DFT results

* TaN/Al₀.₆₇Sc₀.₃₃N/TaN stack in short circuit ((0001)-oriented wurtzite film, N-terminated (111) electrodes), 8 cation layers thick, ordered alloy with zigzag minority-cation chains, rock-salt TaN strained to match the film, abrupt single-domain model, interface with the polarization pointing toward it: r2SCAN+rVV10 (remark: not checked against measurements; the electrode is strained by up to 5.4%; an electrode reconstructed) 2D density of Al(film)···Ta(electrode) close contacts 10.9 per nm², minimum Al(film)–Ta(electrode) interatomic distance d_min 3.32 Å, average Al(film)–Ta(electrode) bond length 3.39 Å, 2D density of Sc(film)···Ta(electrode) close contacts 10.9 per nm², minimum Sc(film)–Ta(electrode) interatomic distance d_min 3.52 Å, average Sc(film)–Ta(electrode) bond length 3.62 Å
* TaC/Al₀.₆₇Sc₀.₃₃N/TaC stack in short circuit ((0001)-oriented wurtzite film, Ta-terminated (111) electrodes), thickness: 8 cation planes, alloy ordering: zigzag chains of the minority cation, electrodes: B1 TaC strained to the film, model: abrupt, single-domain, interface: the one P points away from: r2SCAN+rVV10 (remark: not checked against measurements) 2D density of Al(film)···Ta(electrode) close contacts 21.7 per nm², minimum Al(film)–Ta(electrode) interatomic distance d_min 3.19 Å, average Al(film)–Ta(electrode) bond length 3.20 Å